Zr3MoN6 (P21/m) / r2SCAN meta-GGA / formation enthalpy -1.33 eV atom⁻¹
Na1 O5 Pb3 Pm1 (No. 2) / r2SCAN meta-GGA / formation enthalpy -1.83 eV atom⁻¹
Ga1 Sb1 Sn1 (No. 186) / r2SCAN+rVV10 / formation enthalpy -0.09 eV atom⁻¹
In1 Mo1 N2 (No. 194) / r2SCAN meta-GGA / formation enthalpy -0.25 eV atom⁻¹
Cr1 Mn2 S6 Sb1 (No. 24) / r2SCAN+rVV10 / formation enthalpy -0.76 eV atom⁻¹
SrGa2GeN4 (Cmc21) / r2SCAN meta-GGA / formation enthalpy -0.56 eV atom⁻¹
Eu3Dy2Si3 (Fmm2) / r2SCAN meta-GGA / formation enthalpy -0.63 eV atom⁻¹
In2 Mn1 Ru1 Sc4 (No. 123) / r2SCAN meta-GGA / formation enthalpy -0.40 eV atom⁻¹
Ca3SnO4 (P21/m) / r2SCAN meta-GGA / formation enthalpy -2.69 eV atom⁻¹
O6 Pt1 Ti2 (No. 15) / r2SCAN meta-GGA / formation enthalpy -2.31 eV atom⁻¹
Os1 Tb1 Te4 Tm4 (No. 11) / r2SCAN+rVV10 / formation enthalpy -1.27 eV atom⁻¹
Ba1 In2 Pt5 (No. 38) / r2SCAN meta-GGA / formation enthalpy -0.64 eV atom⁻¹
Mn2 Mo1 N3 (No. 8) / r2SCAN meta-GGA / formation enthalpy -0.53 eV atom⁻¹
Co2 O5 V1 (No. 12) / r2SCAN+U / formation enthalpy -1.69 eV atom⁻¹
Ca1 Co3 Cu5 (No. 156) / r2SCAN meta-GGA / formation enthalpy -0.04 eV atom⁻¹
Cu4Cd4MnFe3Sn4O20 (Pmm2) / r2SCAN+U / formation enthalpy -1.53 eV atom⁻¹
Cu4WSe5 (P-1) / r2SCAN+rVV10 / formation enthalpy -0.28 eV atom⁻¹
O5 Ru1 V1 (No. 14) / r2SCAN+rVV10 / formation enthalpy -1.77 eV atom⁻¹
B1 C1 Ti3 (No. 11), no spin / r2SCAN meta-GGA / formation enthalpy -0.77 eV atom⁻¹
Gd2 Ir1 O5 (No. 14) / r2SCAN meta-GGA / formation enthalpy -2.62 eV atom⁻¹
KAgF4 (I4/mcm) / r2SCAN meta-GGA / formation enthalpy -1.94 eV atom⁻¹
C3 Mn1 Ta4 (No. 194), no spin / r2SCAN meta-GGA / formation enthalpy -0.41 eV atom⁻¹
Ba1 S6 Sb2 Sn1 (No. 11) / r2SCAN meta-GGA / formation enthalpy -0.73 eV atom⁻¹
La2BiNiO6 (P-1) / r2SCAN+U+rVV10 / formation enthalpy -2.47 eV atom⁻¹
Ge2 Ni1 (No. 225), no spin / r2SCAN meta-GGA / formation enthalpy -0.11 eV atom⁻¹
B6 Mn22 Ru1 (No. 8) / r2SCAN meta-GGA / formation enthalpy -0.16 eV atom⁻¹
Br6 Po1 Ru1 (No. 8), no spin / r2SCAN+rVV10 / formation enthalpy -0.39 eV atom⁻¹
B3 F1 Mg5 O9 (No. 62) / r2SCAN meta-GGA / formation enthalpy -2.98 eV atom⁻¹
Mg6 N7 Ti8 (No. 166) / r2SCAN meta-GGA / formation enthalpy -1.30 eV atom⁻¹
Fe1 Ge1 Te3 (No. 31) / r2SCAN+rVV10 / formation enthalpy -0.04 eV atom⁻¹
Li9Fe6Cr(PO4)8 (Pm) / r2SCAN+U / formation enthalpy -2.41 eV atom⁻¹
Al5 Ca1 P3 (No. 11) / r2SCAN meta-GGA / formation enthalpy -0.61 eV atom⁻¹